DFT results

GGA-PBEsol predicts that CsGaS2-mC16 (001) (space group C2/c) (8.3 Å film) has a theoretical smallest valence-to-conduction band gap at the same k-point of 2.722 eV.